With HSE06, we obtain for a S-on-N substitution neighboring the N vacancy in c-boron nitride (charge +1, spin 1/2, about Cs symmetry, nucleus: B with 2 N at 1.55 Å, 1 S at 1.87 Å and 1 B at 2.00 Å, 2.66 Å from the atom with the most spin) (remark: a lower, rearranged state exists; in a test radical the isotropic part was over 25% off the all-electron value) an isotropic ¹¹B hyperfine coupling constant of 128 MHz and an A_dip(¹¹B) (A∥ = A_iso + 2A_dip) of 11.0 MHz.